Simulation summary

We ran PBEsol ΔSCF on r2SCAN+rVV10 geometries on a surface S atom (bonded to H and 3 Zn; donating an H bond to Br; 0.2 Å below the adsorbate-free surface's top heavy atom) beside reacted HBr (split into Br (on Zn) and H (on S)) on bare zinc-blende ZnS(110) (coverage 0.82 × 10¹⁴ cm⁻²) (remark: its lab check passed, but had no case like this; other products may be lower) and found that its EB(S 2p3/2) (adsorbate-free surface E_vac = 0, calibrated to one experimental line) is 168.09 eV and its S 2p3/2 BE shift from the substrate signal is 0.92 eV.